ScAl2 in Fd-3m, no. 227, free-standing (110) slab, 1.16 nm thick,, 9-atomic-layer slab, Al termination on both surfaces, 300 K, current ∥ [001]
functional: PBEsol on rescaled r2SCAN geometries
remark: not checked against measurements
conductance per unit width in the ballistic limit: 5.49 G₀/nm
Sharvin conductance per unit cross section GSh/A: 0.369 ×10¹⁵ S/m²
ballistic conductance per unit area normalised by its bulk value: 0.691
(σ/τ)/(σ/τ)_bulk at equal constant τ: 0.419

Al3Pt2 in P-3m1, no. 164, free-standing (01-12) slab, 1.06 nm thick,, 15-monolayer film, J ∥ [2-1-10], 300 K
functional: PBEsol on rescaled r2SCAN geometries
remark: not checked against measurements
width-normalised ballistic conductance for a chemical potential shift of -0.2 eV: 7.68 G₀/nm
width-normalised ballistic conductance for a chemical potential shift of -0.1 eV: 7.20 G₀/nm
width-normalised ballistic conductance for a chemical potential shift of +0.1 eV: 6.34 G₀/nm
width-normalised ballistic conductance for a chemical potential shift of +0.2 eV: 5.41 G₀/nm

OsSi in Pm-3m, no. 221, free-standing (110) slab, 1.46 nm thick,, 7-monolayer film, J ∥ [1-10], 300 K
functional: PBEsol + non-self-consistent spin-orbit coupling on rescaled r2SCAN geometries
remark: not checked against measurements
width-normalised ballistic conductance for a chemical potential shift of -0.2 eV: 9.41 G₀/nm
width-normalised ballistic conductance for a chemical potential shift of -0.1 eV: 7.84 G₀/nm
width-normalised ballistic conductance for a chemical potential shift of +0.1 eV: 6.43 G₀/nm
width-normalised ballistic conductance for a chemical potential shift of +0.2 eV: 5.80 G₀/nm

NbP in I4_1md, no. 109, free-standing (100) slab, 0.67 nm thick,, 4 atomic layers thick, top surface covered by an ordered nitrogen overlayer at 2.6 atoms nm⁻², T = 300 K, current ∥ [001]
functional: RPBE on rescaled r2SCAN geometries
remark: not checked against measurements; functionals differ widely on its moments
conductance per unit width in the ballistic limit: 2.29 G₀/nm
Sharvin conductance per unit cross section GSh/A: 0.264 ×10¹⁵ S/m²
ballistic conductance per unit area normalised by its bulk value: 10.0
(σ/τ)/(σ/τ)_bulk at equal constant τ: 5.97
ballistic conductance normalized to the clean-film value in the same crystallographic direction: 0.964

Mo2N in I4_1/amd, no. 141, free-standing (001) slab, 1.19 nm thick,, 18 atomic planes thick, at 300 K, I ∥ the poorer-conducting in-plane <100> axis
functional: PBEsol on rescaled r2SCAN geometries
remark: not checked against measurements
conductance per unit width in the ballistic limit: 6.51 G₀/nm
Sharvin conductance per unit cross section GSh/A: 0.427 ×10¹⁵ S/m²
ballistic conductance per unit area normalised by its bulk value: 0.448
(σ/τ)/(σ/τ)_bulk at equal constant τ: 0.274

Re in P6_3/mmc, no. 194, free-standing (10-10) slab, 1.19 nm thick,, 10 atomic layers, both surfaces Re-terminated and cleaved 0.80 Å above the next layer, T = 300 K, transport along [1-210]
functional: RPBE on rescaled r2SCAN geometries
remark: not checked against measurements
conductance per unit width in the ballistic limit: 17.2 G₀/nm
Sharvin conductance per unit cross section GSh/A: 1.10 ×10¹⁵ S/m²
ballistic conductance per unit area normalised by its bulk value: 1.00
(σ/τ)/(σ/τ)_bulk at equal constant τ: 0.830

HfSi2 in Cmcm, no. 63, free-standing (010) slab, 3.89 nm thick,, 26-atomic-layer slab, both surfaces Si-terminated, unrelaxed spacing of 2.10 Å to the subsurface Hf layer, T = 300 K, transport along [001]
functional: PBEsol on rescaled r2SCAN geometries
remark: not checked against measurements
conductance per unit width in the ballistic limit: 20.4 G₀/nm
Sharvin conductance per unit cross section GSh/A: 0.409 ×10¹⁵ S/m²
ballistic conductance per unit area normalised by its bulk value: 0.970
(σ/τ)/(σ/τ)_bulk at equal constant τ: 0.888

RuSi in Pm-3m, no. 221, free-standing (110) slab, 1.44 nm thick,, 7-monolayer film, J ∥ [1-10], 300 K
functional: r²SCAN
remark: not checked against measurements
conductance per unit width in the ballistic limit: 8.65 G₀/nm
Sharvin conductance per unit cross section GSh/A: 0.465 ×10¹⁵ S/m²
ballistic conductance per unit area normalised by its bulk value: 1.08
(σ/τ)/(σ/τ)_bulk at equal constant τ: 0.786

NbSi2 in P6_222, no. 180, free-standing (10-10) slab, 1.2 nm thick,, atomic layers: 17, termination: Si on both faces, as-cut spacing to next Si layer: 0.66 Å, temperature: 300 K, transport direction: [1-210]
functional: r²SCAN
remark: not checked against measurements
conductance per unit width in the ballistic limit: 3.59 G₀/nm
Sharvin conductance per unit cross section GSh/A: 0.231 ×10¹⁵ S/m²
ballistic conductance per unit area normalised by its bulk value: 0.647
(σ/τ)/(σ/τ)_bulk at equal constant τ: 0.317

Ni in Fm-3m, no. 225, free-standing (111) slab, 1.2 nm thick,, 6-monolayer film, J ∥ [10-1], 300 K
functional: RPBE on rescaled PBEsol geometries
remark: not checked against measurements
width-normalised ballistic conductance for a chemical potential shift of -0.2 eV: 24.7 G₀/nm
width-normalised ballistic conductance for a chemical potential shift of -0.1 eV: 24.4 G₀/nm
width-normalised ballistic conductance for a chemical potential shift of +0.1 eV: 25.5 G₀/nm
width-normalised ballistic conductance for a chemical potential shift of +0.2 eV: 23.0 G₀/nm

TaN in Fm-3m, free-standing 1.32 nm thick (100) film, 6 atomic layers, 300 K, current along [011]
functional: RPBE on rescaled r2SCAN geometries
remark: not checked against measurements
width-normalised ballistic conductance for a chemical potential shift of -0.2 eV: 21.5 G₀/nm
width-normalised ballistic conductance for a chemical potential shift of -0.1 eV: 21.3 G₀/nm
width-normalised ballistic conductance for a chemical potential shift of +0.1 eV: 20.4 G₀/nm
width-normalised ballistic conductance for a chemical potential shift of +0.2 eV: 20.2 G₀/nm

ZrAl3 in I4/mmm, no. 139, free-standing (101) slab, 1.22 nm thick,, D0_23, 25 layers, both faces aluminum-terminated, cutting plane 0.49 Å above the next aluminum layer, 300 K, conduction along [1-1-1]
functional: PBEsol + non-self-consistent spin-orbit coupling on rescaled r2SCAN geometries
remark: not checked against measurements
conductance per unit width in the ballistic limit: 4.35 G₀/nm
Sharvin conductance per unit cross section GSh/A: 0.277 ×10¹⁵ S/m²
ballistic conductance per unit area normalised by its bulk value: 0.881
(σ/τ)/(σ/τ)_bulk at equal constant τ: 0.334

PdSi in Pnma, no. 62, free-standing (001) slab, 1.84 nm thick,, 24-atomic-layer slab, both surfaces Si-terminated, unrelaxed spacing of 0.73 Å to the subsurface Pd layer, T = 300 K, transport along [100]
functional: PBEsol on rescaled r2SCAN geometries
remark: not checked against measurements
conductance per unit width in the ballistic limit: 10.2 G₀/nm
Sharvin conductance per unit cross section GSh/A: 0.433 ×10¹⁵ S/m²
ballistic conductance per unit area normalised by its bulk value: 0.716
(σ/τ)/(σ/τ)_bulk at equal constant τ: 0.575

CoSi2 in Fm-3m, no. 225, free-standing (110) slab, 1.13 nm thick,, 6 atomic layers thick, top surface covered by an ordered nitrogen overlayer at 5 atoms nm⁻², T = 300 K, current ∥ [001]
functional: RPBE on rescaled r2SCAN geometries
remark: not checked against measurements
conductance per unit width in the ballistic limit: 6.06 G₀/nm
Sharvin conductance per unit cross section GSh/A: 0.411 ×10¹⁵ S/m²
ballistic conductance per unit area normalised by its bulk value: 0.522
(σ/τ)/(σ/τ)_bulk at equal constant τ: 0.227
ballistic conductance normalized to the clean-film value in the same crystallographic direction: 1.11

Al3Ir in P63/mmc, free-standing 1.07 nm thick (11-20) film, 5 atomic layers, 300 K, current along [1-100]
functional: PBEsol + non-self-consistent spin-orbit coupling on rescaled r2SCAN geometries
remark: not checked against measurements
width-normalised ballistic conductance for a chemical potential shift of -0.2 eV: 4.66 G₀/nm
width-normalised ballistic conductance for a chemical potential shift of -0.1 eV: 4.61 G₀/nm
width-normalised ballistic conductance for a chemical potential shift of +0.1 eV: 4.64 G₀/nm
width-normalised ballistic conductance for a chemical potential shift of +0.2 eV: 4.76 G₀/nm

WC in P-6m2, no. 187, free-standing (11-20) slab, 3.06 nm thick,, 21-monolayer film, J ∥ [1-100], 300 K
functional: PBEsol + non-self-consistent spin-orbit coupling on rescaled r2SCAN geometries
remark: not checked against measurements; functionals differ widely on its moments
width-normalised ballistic conductance for a chemical potential shift of -0.2 eV: 12.5 G₀/nm
width-normalised ballistic conductance for a chemical potential shift of -0.1 eV: 11.8 G₀/nm
width-normalised ballistic conductance for a chemical potential shift of +0.1 eV: 10.5 G₀/nm
width-normalised ballistic conductance for a chemical potential shift of +0.2 eV: 10.3 G₀/nm